DFT results

According to PBEsol on HSE06 geometries, the Fe_{Si} defect in elemental silicon (charge +1, spin 3/2, about Cs symmetry, nucleus: Fe with 4 Si at 2.36 to 2.43 Å, part of the defect and with the most spin) (remark: transition-metal guests' couplings missed their lab check; not fully relaxed; another electronic state than HSE06's; may be spin-contaminated; not a gapped ground state in this method; sensitive to the k-mesh; the orbital term is left out, and may be large) has a ⁵⁷Fe Fermi contact coupling of -3.58 MHz and an axial component T of the ⁵⁷Fe hyperfine tensor (A∥ = a_iso + 2T) of 1.73 MHz.